First-principles data

1. SrCaLaH7 (P3m1): DFT-r2SCAN net spin moment 0.00 μB/atom